First-principles data

With LAK, we obtain for LaYTl2S4 (P2/m) a calculated band gap of 2.15 eV.